BiAlF6 (space group R-3) / r2SCAN / relative Bi(s) contribution to the VB-edge states: 22 %